{"compound": "copper disulphide (CuS2)", "space_group": "Pa-3", "system": "relaxed from Pa-3", "method": "PET-OMat-S (machine-learned potential)", "remark": "doubtful: it includes the strain energy of another functional's geometry", "E_form [eV/atom]": -0.1}
{"compound": "ordered In0.5Ga0.5Te", "space_group": "P-6m2", "method": "PBE+D3", "E_form [eV/atom]": -0.5}
{"compound": "LaMg4Si3 (lanthanum magnesium silicide)", "space_group": "P4/mmm", "method": "PET-OMAD-S (machine-learned potential)", "E_form [eV/atom]": -0.3}
{"compound": "Sn2HfTiO6 (tin hafnium titanium oxide)", "space_group": "Fm-3m", "method": "PBEsol", "E_form [eV/atom]": -2.4}
{"compound": "TiNbCN", "space_group": "P4/mmm", "method": "PET-MAD-S 1.6 (machine-learned potential)", "E_form [eV/atom]": -1.3}
{"compound": "ordered Sc0.75Al0.25N", "space_group": "Pm-3m", "method": "LDA", "E_form [eV/atom]": -2.0}
{"compound": "In-Ni-Sn compound In2NiSn", "space_group": "P3m1", "method": "PBE", "E_form [eV/atom]": 0.0}
{"compound": "HgSb2Si", "space_group": "R3m", "method": "PET-OMAD-S (machine-learned potential)", "E_form [eV/atom]": 0.2}
{"compound": "β-quartz germanium(IV) oxide", "method": "SevenNet-l3i5 (machine-learned potential)", "E_form [eV/atom]": -1.6, "observed": "GeO2 (phase not stated): formation enthalpy = -536.8 kJ/mol (298 K)"}
{"compound": "PbHfH6", "space_group": "C2/m", "method": "PBEsol", "remark": "doubtful: it includes the strain energy of another functional's geometry", "E_form [eV/atom]": 0.0}
{"compound": "HfZr3O8", "space_group": "I-42m", "method": "PBE", "E_form [eV/atom]": -3.4}
{"compound": "Ir5NiZn6B3 (iridium nickel zinc boride)", "space_group": "Cmcm", "method": "PBE", "E_form [eV/atom]": -0.3}
{"compound": "ThAu", "space_group": "Cmcm", "method": "AM05", "E_form [eV/atom]": -0.6}
{"compound": "B3In4N8Y", "space_group": "P3m1", "method": "MACE-MPA-0 (machine-learned potential)", "E_form [eV/atom]": 0.1}
{"compound": "Hf3CoNiSi3", "space_group": "Amm2", "method": "PBE", "E_form [eV/atom]": -0.9}
{"compound": "ScGa3O6 (scandium gallium oxide)", "space_group": "Cm", "method": "PBE", "E_form [eV/atom]": -2.2}
{"compound": "Fe-Pt-Ni compound FePt2Ni", "space_group": "P4/mmm", "method": "LDA", "remark": "doubtful: it includes the strain energy of another functional's geometry", "E_form [eV/atom]": -0.1}
{"compound": "Cd2SSe", "space_group": "I212121", "method": "SCAN", "remark": "doubtful: it includes the strain energy of another functional's geometry", "E_form [eV/atom]": -0.7}
{"compound": "IInS4Ti2", "space_group": "P4/mmm", "method": "PBEsol", "E_form [eV/atom]": -0.8}
{"compound": "TlTaSe4 (thallium tantalum selenide)", "space_group": "P-6m2", "method": "r2SCAN+rVV10", "remark": "doubtful: it includes the strain energy of another functional's geometry", "E_form [eV/atom]": -0.3}
{"compound": "InBAsSb", "space_group": "Pm", "method": "PBEsol", "E_form [eV/atom]": 0.3}
{"compound": "Ni2Ge3 (nickel germanide)", "space_group": "P-3m1", "method": "PBEsol", "E_form [eV/atom]": -0.1}
{"compound": "ordered Sn1.5Ge0.5C", "space_group": "Pm", "method": "PBE", "E_form [eV/atom]": 0.7}
{"compound": "MgSnO2 (magnesium tin oxide)", "space_group": "Imma", "method": "LDA", "remark": "doubtful: it includes the strain energy of another functional's geometry", "E_form [eV/atom]": -2.0}
{"compound": "ordered GaP0.5As0.5", "space_group": "Cm", "method": "r²SCAN", "E_form [eV/atom]": -0.5}
{"compound": "SnWO5", "space_group": "Pm", "method": "PBEsol", "E_form [eV/atom]": -1.8}
{"compound": "ordered Ta1.5Nb0.5O5", "space_group": "Pm", "method": "PBEsol", "remark": "doubtful: it includes the strain energy of another functional's geometry", "E_form [eV/atom]": -2.9}
{"compound": "Li2NbOsS6", "space_group": "R-3", "method": "PBEsol", "E_form [eV/atom]": -0.7}
{"compound": "W3Co2Ni", "space_group": "P-3m1", "method": "vdW-DF-cx", "remark": "doubtful: it includes the strain energy of another functional's geometry", "E_form [eV/atom]": 0.1}
{"compound": "zinc-blende stannous telluride", "method": "MACE-MPA-0 (machine-learned potential)", "remark": "doubtful: it includes the strain energy of another functional's geometry", "E_form [eV/atom]": -0.1, "observed": "SnTe (cubic, Fm-3m): formation enthalpy = -61.1 kJ/mol, or -0.317 eV/atom"}
{"compound": "Co2RuSi (cobalt ruthenium silicide)", "space_group": "Fm-3m", "method": "PBE", "remark": "doubtful", "E_form [eV/atom]": 0.0}
{"compound": "Ca-Li-Pb-Bi compound Ca4Li2PbBi", "space_group": "R-3m", "method": "PBE", "E_form [eV/atom]": -0.4}